{"compound": "AgCd₂InSe₄", "space_group": "I-42m", "method": "GW (G0W0@r2SCAN)", "QP renormalization factor Z_VBM": 0.75, "quasi-particle pole strength at the conduction band bottom": 0.79}
{"compound": "ordered CdTe₀.₈₇₅Se₀.₁₂₅", "space_group": "F-43m", "method": "GW (G0W0@r2SCAN)", "QP renormalization factor Z_VBM": 0.77, "quasi-particle pole strength at the conduction band bottom": 0.79, "calculated electronic band gap Eg with SOC included [eV]": 1.35}
{"compound": "Ag2Ga2Te3Se", "space_group": "C2", "method": "GW (G0W0@r2SCAN)", "QP renormalization factor Z_VBM": 0.76, "quasi-particle pole strength at the conduction band bottom": 0.78}
{"compound": "NaLaTiO4", "space_group": "P4/nmm", "method": "GW (G0W0@r2SCAN)", "QP renormalization factor Z_VBM": 0.75, "quasi-particle pole strength at the conduction band bottom": 0.76}